DFT results

Task: estimate the r²SCAN result for Al2Fe3MgSi2N8 in P-4.
Answer: bulk modulus 195 GPa

Task: estimate the r²SCAN result for FeCa3N3 in P63/m.
Answer: bulk modulus 85 GPa

Task: estimate the r²SCAN result for Se16S2 in P-1.
Answer: bulk modulus 9 GPa

Task: estimate the r2SCAN+rVV10 result for Ga2HgSiAs4 in I-4.
Answer: bulk modulus 72 GPa

Q: What does r²SCAN give for BeB2O4 in Pmn21?
A: The bulk modulus is 211 GPa.

Task: estimate the r2SCAN+rVV10 result for DyCsSb2Te5 in Pnma.
Answer: bulk modulus 28 GPa

Task: estimate the r²SCAN result for Sn4Tl in R-3m.
Answer: bulk modulus 30 GPa

Task: estimate the r2SCAN+U result for VSbO3 in Pnma.
Answer: bulk modulus 156 GPa